We ran DD-r2SCANH with spin-orbit coupling on CdCeF6 (space group R-3, no. 148) and found that its calculated band gap is 8.26 eV.